Simulation summary

| Compound | Symmetry | System | Method | Result |
|---|---|---|---|---|
| Nb4Ta2Ca3O12 | Pmm2 | - | DFT-r2SCAN | cell volume per atom 12.6 Å³ per atom |
| ZrAl3ZnN5 | R3m | - | DFT-r2SCAN | density ρ 4.57 g/cm³; energy above the convex hull of competing phases 24 meV atom⁻¹; E_coh per atom 5.59 eV per atom |
| La2HPO2 | Cm | - | r2SCAN+D4 with the gap of HSE06, with independent particles | 193 nm k value of the film 1.15; real part of the film's complex refractive index at 193 nm 2.74 |
| Sc3N2S | P6_3/mmc | spin-orbit: if heavy | DFT-r2SCAN | r2SCAN electron-phonon resistivity at 300 K in the lowest-resistivity direction, including any SOC correction 11.86 uOhm cm; ratio of worst-direction to best-direction resistivity in r2SCAN, after any SOC correction 33.28; electrical resistivity due to phonon scattering at 77 K in the Ziman approximation, using r2SCAN with any correction for spin-orbit interaction 0.67 uOhm cm; d ln ρ_e-ph/dT at T = 300 K (r2SCAN, SOC-corrected where applicable) 0.481 % per K; Drude momentum relaxation time of electrons at 300 K in r2SCAN, with any spin-orbit coupling correction included 22.9 fs; plasma energy ħω_p (r2SCAN) 3.49 eV |
| FeMgGe | P4/nmm | - | DFT-r2SCAN | density ρ 5.28 g/cm³; energy above the convex hull of competing phases 43 meV atom⁻¹; E_coh per atom 3.58 eV per atom; electronic DOS g(E_F) 0.41 per eV per atom |
| Ga3AsS3 | P6_3mc | - | r2SCAN+rVV10 | calculated smallest direct gap 2.32 eV |
| ZnSb2 | P21/c | (100) surface | DFT-r2SCAN | surface energy 0.29 J m⁻² |
| CaZn2Ge2 | I4/mmm | - | DFT-r2SCAN | density ρ 5.47 g/cm³; E_coh per atom 2.93 eV per atom; electronic DOS g(E_F) 0.206 per eV per atom |